compound	symmetry	case	lab value	functional	calculated band gap [eV]
ordered Na0.75Li0.25BC	No. 187	-	-	DFT-HSE06	0.55
SrPtZn	P-6m2	-	-	DFT (LDA)	0.00
MnSiSr(100) surface	No. 129	5.9 Å thick film	-	DFT-HSE06	0.00
GaSbS2	R-3m	-	-	DFT-PBEsol	0.00
Ag2CdI4	No. 121	-	-	DFT-HSE06	2.95
GeMg2O8Si2(001) surface	No. 12	7.6 Å thick film	-	DFT-HSE06	4.04
Hf2NTi	No. 71	-	-	DFT-HSE06	0.00
ordered Cs0.5Rb0.5CaBi	No. 99	-	-	DFT-HSE06	1.44
AsB3NP	No. 8	-	-	r²SCAN+D4	0.00
LaAu2GaSi	P4/nmm	(100) surface, 6.5 Å film	-	HISS	0.00
Br3PbTl	No. 63	-	-	r²SCAN+rVV10	2.85
CuO2Rb	No. 63	-	-	HISS	3.82
PdFeCu3Ni2	P1	-	-	HISS	0.00
AgScSrTe3	No. 11	-	-	DFT-HSE06	1.05
InGa3SbAs3	Pmm2	-	-	DFT-PBEsol	0.00
Pb4SnSTe4	Cm	(010) surface, 4.6 Å film	-	DFT-HSE06	1.63
InLaSc	No. 129	-	-	DFT-HSE06	0.00
Au3CuPd2Sn6	No. 164	-	-	DFT-r2SCAN	0.00
CoGe2PdSi2	No. 160	-	-	HSEsol	0.00
Mn3Cu4Ge2	P-62m	-	-	HISS	0.00
AgS4ScZr	No. 74	-	-	LC-ωPBE	6.02
RuTa3W2	No. 123	-	-	r²SCAN+SOC	0.00
HfO3Zn	No. 161	-	-	MS2	3.70
Cu2La3Zn7(100) surface	No. 12	13.2 Å thick film	-	DFT-r2SCAN	0.00
ordered Pt3Si0.25Ge0.75	No. 8	-	-	DFT-PBEsol	0.00
HfTaSe	P4/nmm	sheet, 3 layers	-	HSE03	0.00
L10 CoNi	P4/mmm	-	-	DFT (LDA)	0.00
Ag2Sn2Si3GeTe8	C2/m	-	-	DFT-PBEsol	0.00
PdPt4Zn5	No. 123	-	-	r²SCAN+SOC	0.00
ordered In0.8Ga0.2Te0.6Se0.4(11-20) surface	No. 166	4.2 Å thick film	-	DFT-HSE06	0.00
ordered Cd0.75Zn0.25S0.75Te0.25	No. 156	-	-	DFT-HSE06	0.62
luzonite Al0.25Ga0.75As	-	-	Al0.25Ga0.75As (alloy, F-43m): band gap = 1.81 eV (film, 300 K, direct, reflectivity)	HSE06@PBE	1.56